DFT results

DD-PBE0 on HSE06 geometries gives Co on Hf's site in HfZrO4 (space group Pc) (polar orthorhombic phase, Hf and Zr in alternate (001) planes, charge +1, spin 1, about C1 symmetry, nucleus: O with 1 Co at 1.89 Å, 1 Zr at 2.48 Å and 1 Hf at 2.55 Å, 1.89 Å from the atom with the most spin) (remark: a lower, rearranged state exists; the ground state is unsure) an a_iso(¹⁷O) of -27.2 MHz, an A_dip(¹⁷O) (A∥ = A_iso + 2A_dip) of -62.3 MHz, a ¹⁷O NQCC of -12.1 MHz and a spin-up minus spin-down electron count in the atom's Voronoi cell of 0.854 electrons. PBEsol on HSE06 geometries predicts that the O_i–La_Al complex in alpha-aluminum(III) oxide (space group R-3c) (charge -1, spin 1/2, about C1 symmetry, nucleus: O with 2 Al at 1.85 Å, 1 O at 1.87 Å and 1 La at 2.44 Å, part of the defect and with the most spin) (remark: this charge is never the stable one) has an a_iso(¹⁷O) of -48.8 MHz, an A_dip(¹⁷O) (A∥ = A_iso + 2A_dip) of -80.5 MHz, a ¹⁷O NQCC of -5.61 MHz and a spin-up minus spin-down electron count in the atom's Voronoi cell of 0.464 electrons.